First-principles data

## monoclinic SnGeSTe (space group Cm), -2% axial strain in the [010] direction
PBE results
lattice parameter along the a axis: 7.606 Å
b-axis lattice constant: 4.103 Å
lattice constant c: 7.247 Å
density: 5.393 g/cc
nearest-neighbor distance averaged over all atoms: 2.680 Å
minimum first-shell coordination distance d_min of S: 2.584 Å

## tetragonal Ti-Ta-Ru compound TiTaRu₂ (space group P4/mmm), +1.5% shear, axes [100] and [001]
PBEsol results
calculated band-gap energy: 0.00 eV